PBE gives rock-salt tantalum monocarbide (Fm-3m) (uniaxial [001] strain of -1.5%) a lowest zone-centre optic mode frequency (negative when imaginary) of 542.1 1/cm.

r²SCAN gives HgCd2Te3 (I-4m2) (under biaxial strain of -1.6% in the (001) plane) a lowest zone-centre optic mode frequency (negative when imaginary) of 22.54 1/cm.

r2SCAN+rVV10 gives ZrHfS2Se2 (Pm) (uniaxial [010] strain of +2.4%) a lowest zone-centre optic mode frequency (negative when imaginary) of 64.87 1/cm.

PBEsol predicts that magnesium tin nitride (MgSnN2) (P3m1) (under 10 GPa) has a lowest zone-centre optic mode frequency (negative when imaginary) of 118.5 1/cm.